Simulation summary

HSEsol run on BaPbHf2Se2S4 in Pmn21 finished: calculated minimum direct energy gap = 1.65 eV, calculated Eg (with SOC) = 1.44 eV, density = 6.78 g cm⁻³, decomposition energy (negative if stable) = 62 meV/atom
r²SCAN+rVV10 run on CaY2Te3 (calcium yttrium telluride) in Immm finished: cell volume per atom = 30 Å3/atom